We ran GGA-PBEsol on a 5-atom Mn cluster on bare wurtzite ZnO(10-10) (lowest form found, unreacted with the surface) (remark: the same calculation in r2SCAN+rVV10 missed its lab check; rests on an intact structure that is metastable against reacting with the surface; the flat form isn't level) and found that its ΔE of fission into supported clusters of size 3 and 2 is 0.61 eV.
We ran GGA-PBEsol on a 5-atom Co cluster on bare rutile TiO2(110) (lowest form found, unreacted with the surface) (remark: the same calculation in r2SCAN+rVV10 missed its lab check; includes a change of depth between the clusters; depends on the slab's thickness) and found that its ΔE of fission into supported clusters of size 3 and 2 is 0.90 eV.